First-principles data

At the r2SCAN level, a (0001) slab of Ti6Bi2N (about 14 Å thick (on the ordered crystal's own axes), with Sc for the outermost Bi) (remark: doubtful: the cell isn't fully relaxed) shows a magnetic moment of 0.37 μB/atom.

At the r2SCAN+SOC level, the MoNiSi(100) surface (space group Pnma, orthorhombic) (8.9 Å film) shows a density of states within about 0.2 eV of the Fermi energy of 0.550 states/eV per atom.

At the MS1 level, C-site B (B_C) (next to 2 Ta and 4 Ti) in Ti5Ta3C4 (space group Cm, monoclinic) (1 in 8) shows a density of states within about 0.4 eV of the Fermi energy of 0.570 states/eV per atom.

According to PBEsol, Mg3HfZr2N6 (space group C2/m, monoclinic) has a bulk modulus B of 191 GPa.

According to PBEsol, LaCuCoP2 (space group I-4m2) has an enthalpy of formation of -0.89 eV atom⁻¹.

At the HSE06+D3(BJ) level, Si substituting for Ga (site 5 of 6) in Ga6TeSe2S3 (space group P3m1) (5.56% Si) shows a calculated largest energy gap near the Fermi level of 1.321 eV, a calculated energy gap between occupied and unoccupied states of 0.000 eV, a total spin moment ms of the cell of 1 μB and a largest local magnetic moment (spin contribution) of 0.053 μB.

At the BEEF-vdW level, I substituting for S (site 1 of 3) in Cu2ZnSiS4 (space group Pmn21) (12.5% I) shows a total spin moment ms of the cell of 0.969 μB and a largest local magnetic moment (spin contribution) of 0.225 μB.

According to r2SCAN, Au-site Ag (Ag_Au) (site 2 of 3) in Sr2Au4CuSi3 (space group P-4m2, tetragonal) (1 in 12) has a length of lattice vector a of 4.433 Å, a c-axis lattice parameter of 10.12 Å, a mean dopant-site bond length (CN = 4) of 2.645 Å and a volumetric strain based on volume per atom of 0.141 %.

According to r2SCAN+rVV10+SOC, the LaGaAl3(100) surface (space group I4mm, tetragonal) (6.4 Å film) has a WF of 4.05 eV.

According to HSE06, Cs2GeCl3Br (space group Fmm2, orthorhombic) has a mean atomic volume of 36.1 Å^3/atom.

At the r2SCAN+D3(BJ)-ATM level, the (110) surface of CaAg2In (space group Fm-3m) (7.3 Å film) (remark: doubtful) shows a density of states within about 0.2 eV of the Fermi energy of 0.406 states/eV per atom.

According to PBEsol+DMFT, Co3Ga2Ge2 (space group C2/m, monoclinic) has a calculated bandgap of 0.00 eV.

At the LDA level, a neutral Zn vacancy (V_Zn) (site 3 of 3) in Ca2Zn4InGa3 (space group P-4m2, tetragonal) (30-atom cell, from the pure elements) (remark: doubtful: it includes the strain energy of another functional's geometry) shows an E_f of 0.77 eV.

At the PET-OMat-S (machine-learned potential) level, a neutral Cu vacancy (V_Cu) in PdCu (space group R-3m, rhombohedral) (32-atom cell, Pd-rich) shows an E_f of 1.03 eV.

At the r2SCAN+D3(BJ) level, Se-site Bi (Bi_Se) (site 2 of 3) in Cd3ZnSSe3 (space group P3m1, trigonal) (1 in 12) (remark: doubtful: the moment doesn't fit the electron count, so bands are partly filled on this k-mesh) shows a calculated energy gap between occupied and unoccupied states of 0.000 eV.

According to r2SCAN+D3(BJ)-ATM+SOC, In substituting for Si in HfPdSi (space group Pnma) (1 in 8) has a substitution energy E_sub of 2.20 eV.

According to vdW-DF-cx, PtNiZn3 (space group C2/c, monoclinic) (remark: doubtful: it includes the strain energy of another functional's geometry) has an enthalpy of formation of -0.39 eV atom⁻¹.

According to HSE06, the ordered Hg0.4Zn0.6Se(100) surface (space group Imm2, orthorhombic) (4.1 Å film) has a calculated Eg (direct) of 2.641 eV.

At the r2SCAN level, a neutral Ru vacancy (V_Ru) in RuRhTe4 (space group P21/c, monoclinic) (24-atom cell, from the pure elements) shows an E_f of 0.88 eV.

According to PBEsol, LaZn2GaGe (space group Imm2) has an enthalpy of formation of -0.50 eV atom⁻¹.

At the MACE-MPA-0 (machine-learned potential) level, Se-site P (P_Se) (site 1 of 3) in Zn7S4Se3 (space group R3m, rhombohedral) (1 in 9) shows a substitution energy E_sub of 1.31 eV.

According to LDA, the ZrRhGe(010) surface (space group Pnma, orthorhombic) (6.0 Å film) (remark: doubtful: the cells may differ in a second way, such as a distortion that only some of them made, so their differences needn't come from the stated change) has a WF of 4.54 eV.

At the PET-MAD-S 1.6 (machine-learned potential) level, MgZn2-type ZrRe2 shows a mean atomic volume of 17.5 Å^3/atom.

At the EAM (force field) level, WCo2Ni (space group I4/mmm) (remark: doubtful: it relaxed to a cell whose proportions differ from the given one's by over 8%) shows a stiffness matrix element C11 of 171.1 GPa, a stiffness matrix element C12 of 285.8 GPa, a stiffness matrix element C13 of 178.0 GPa, a stiffness matrix element C33 of 264.6 GPa and a stiffness matrix element C44 of 95.39 GPa.